HSE run on In on Hf's site near the interface of amorphous HfO2 on amorphous InGaZn4O7, 6.0 Å into the amorphous HfO2 from interface 2, at a site bonded to 6 O (remark: one site in one model) finished: net spin magnetic moment in charge state 0 = 1 μB, shortest interatomic distance from the In atom to a bonded neighbour, O, charge state 0 = 2.024 angstrom, IAO charge on the indium atom (q = 0) = 1.17 e, largest local magnetic moment by Hirshfeld analysis, on O, charge state 0 = 0.72 μB
transition-state theory on ωB97M-V//r²SCAN+rVV10 run on a-SiO2 with 4.1 F/nm², ligand transfer F* + AlH(CH3)2 → H* + AlF(CH3)2, which hands H to a top Si atom (originally bonded to 3 O and 1 F), 1.45 nm² surface cell (remark: r2SCAN+rVV10 missed its lab check on barriers; a higher saddle may lie on the way; one patch of a glass that a learned potential made; the surface is metastable, as it has a lower form) finished: log10 r (r in s⁻¹ per free site) from the gas phase at 1 Torr, 150 °C = 1.7, log10 r (r in s⁻¹ per free site) from the gas phase at 1 Torr, 250 °C = 1.4, log10 r (r in s⁻¹ per free site) from the gas phase at 1 Torr, 350 °C = 1.3, common logarithm of the elementary-step rate constant in s⁻¹ at 150 °C, referenced to the adsorbed state = 5.4, common logarithm of the elementary-step rate constant in s⁻¹ at 250 °C, referenced to the adsorbed state = 6.6, common logarithm of the elementary-step rate constant in s⁻¹ at 350 °C, referenced to the adsorbed state = 7.3
LAK on r²SCAN geometries run on In-Ga-Zn oxide (amorphous, 3:2:1 metal atomic ratio), O atom (bonded to 2 In, 1 Ga and 1 Zn; 3.20 Å from the defect) at an O vacancy with one H 3.5 Å away (charge -1; as H on metal; the missing O was bonded to 1 Ga and 3 Zn; the metals nearest to the vacant site are Zn at 1.5 Å, Ga at 1.7 Å, Zn at 2.0 Å, In at 3.3 Å and Ga at 3.5 Å) (remark: such values missed their lab check; a learned potential made the glass; metals trap two of the electrons, and in HSE06 such forms are almost never as stable as charge +1) finished: ¹⁷O C_Q = -2.09 MHz
r²SCAN+rVV10 run on an O vacancy near the interface of amorphous Al2O3 on monolayer WSe2, 1.7 Å into the amorphous Al2O3 from interface 1, at a site bonded to 3 Al (remark: one site in one model; a metastable level in HSE06; not converged with the cell's size; a lower structure may be missing; the same calculation in HSE06 missed its lab check) finished: ε(+2/+1) − E_VBM (monolayer WSe2) = 0.01 eV
r²SCAN run on monoclinic HfO2, defect pair of Hf-site Si and H in an interstitial position, net magnetization 0 μB (q = +1), 1 μB (q = 0) (remark: one charge is never the lowest (negative U); the host also self-traps holes; such energies were too low in their lab check) finished: photon energy of vertical emission on hole capture at charge 0, if radiative = 0.92 eV
r²SCAN run on zincblende GeSi, defect pair of Si-site P and a Si vacancy defect, chemically ordered alloy, total spin moment of 0 μ_B in the +1 charge state and 1 μ_B in the 0 charge state (remark: the same atoms are lower as another defect; the spin is unsure; such energies were too low in their lab check) finished: Eem^vert (e⁻ capture, initial q = +1) = 0.69 eV, optical ionization energy (vertical) for hole detrapping from charge +1 = 0.09 eV
r²SCAN+rVV10 run on freestanding (010)-oriented ZrO2 thin film 6 cation layers thick, cut from the ferroelectric orthorhombic Pca2_1 phase, unpassivated film, in-plane lattice biaxially strained by +1.5%, c is the polar axis (remark: not checked against measurements; it may have no barrier to the lower form; only metastable) finished: excess energy over the most stable geometry identified for the same slab = 41 meV per cation
HISS run on SiO2 on Si0.75Ge0.25(001) strained to the silicon lattice, Si dangling bond (backed by two Si and one Ge, a model of the Pb1 centre) near the interface, 1.0 Å into the Si0.75Ge0.25 from interface 1, total charge 0, reaction: Si-H + NH3 → Si-NH2 + H2 (remark: one path at one site in one model; the bonds that change differ from those named; an end point may not be fully relaxed; the path dips below its start; not checked against measurements) finished: EIS − [E(neutral passivated site) + E(NH3, gas)] = 0.00 eV
r²SCAN run on zinc-blende AlAs (F-43m), vacancy of As, net spin 0 μB at charge +3 and 1 μB at charge +2 (remark: one charge is never the lowest (negative U); such values missed their lab check) finished: PL FWHM (0 K, electron capture, initial charge +3) = 0.18 eV
RPBE//r²SCAN+rVV10 run on pristine amorphous Al2O3, etch step PF3(g) → F (on 1 Al) + PF2 (on 1 O) (PF3 breaking its P-F bond), 1.11 nm² surface cell (remark: not checked against measurements; one patch of a glass that a learned potential made) finished: E_act (adsorbed reactants → TS) = 0.10 eV, ETS (relative to separated reactants) = -0.11 eV, backward activation energy Ea,b = 1.31 eV
r²SCAN+rVV10 run on cluster of 5 Sb atoms on W(110) precovered with 0.5 ML of O at threefold sites in a (2×1) pattern, minimum-energy piled-up or vertical arrangement finished: shortest Sb-Sb distance in the cluster = 2.76 angstrom, shortest interatomic distance to O in the surface = 2.19 angstrom, total Bader charge of the cluster = 0.42 e, net Hirshfeld spin moment of the cluster = 0.0 μB, cluster/support interaction energy with the isolated cluster kept at its adsorbed geometry (positive for attraction) = 6.49 eV
r²SCAN+rVV10 with HSE06 band edges run on In3AlAs4 (indium aluminum arsenide) (P-43m, #215), Al-site vanadium, ordered phase of the alloy (remark: spin-orbit coupling matters here, and is left out; less sure for a partly filled d or f shell; a charge may not be stable; this method missed its lab check) finished: (+/0) level relative to the valence band maximum = 0.02 eV, (+/0) level's depth below the conduction band minimum = 1.02 eV